{"formula": "a-SiO2 (1.4 free OH nm⁻²)", "case": "etch step (*O)SiF3 + HCl(g) → *OH + SiClF3(g) (HCl breaking the last Si-O back bond; once the site has reacted with 2 HF), initial coordination shell of the reacting Si: 3 F at 1.56, 1.57 and 1.58 Å plus 1 O at 1.59 Å, scissile bond 1.59 Å, supercell area 1.45 nm²", "xc": "r2SCAN+rVV10", "remark": "one patch of a glass that a learned potential made; one site of one small amorphous model; the surface is metastable, as it has a lower form", "theoretical pre-reaction bandgap of the thin slab with surface states [eV]": 5.93, "theoretical E_LUMO − E_HOMO of the reacted thin slab (surface states counted, any gas product removed) [eV]": 5.97}